crystal; symmetry; case; method; result; lab value
SrReO3; Pm-3m; -; r²SCAN linear response, Monte Carlo; Néel temperature by linear response 1162 K; -
LiTaOCl4; C2/m; -; r²SCAN+rVV10; "density 3.96 g/cm³; energy above competing phases 27 meV/atom; cohesive energy 4.65 eV/atom"; -
mercury thiogallate (HgGa2S4); I-4; -; HSEsol; calculated band gap 2.66 eV; band gap 2.84 eV (defect chalcopyrite, 298 K)
BiAu3F6; Im-3m; -; DFT-r2SCAN; energy of formation -1.22 eV per atom; -
AgCu3TiS4; P-43m; -; DFT-r2SCAN; electronic permittivity by r2SCAN 7.55; -
SrMnTc2O6; R3; -; r²SCAN+U; "density 6.13 g/cm³; energy above competing phases 50 meV/atom"; -
Pb3O2S; I4/mmm; -; DFT-r2SCAN; volume 24.9 Å³ per atom; -
CsKAs2O6; C2; -; PET-MAD, harmonic (on a structure that the potential relaxed and DFT didn't); "lowest optical phonon at Γ (negative if imaginary) by a learned potential -17 cm⁻¹; highest phonon at Γ without the LO shift by a learned potential 940 cm⁻¹; lowest phonon among the waves that double the cell (negative if imaginary) by a learned potential -44 cm⁻¹; most imaginary phonon (negative, or 0 if there is none) by a learned potential -44 cm⁻¹; top of the phonon spectrum by a learned potential 969 cm⁻¹"; -
Na3TeO3F3; R3; -; r²SCAN+rVV10; net moment 0.00 μB per atom; -
ThCr2Si2-type SrCo2Si2; -; spin-unpolarized; DFT-r2SCAN; energy of formation -0.46 eV per atom; -
LiMgVF6; P42nm; -; r²SCAN+U; volume 10.8 Å³ per atom; -
Cr3RhN; P-4m2; -; DFT-PBEsol; volume 10.8 Å³ per atom; -